[GGA-PBEsol] tetragonal FeCo4Zn5 (P4/mmm) (remark: doubtful: it relaxed to a cell whose proportions differ from the given one's by over 8%): magnetic moment per atom = 0.7 μB/atom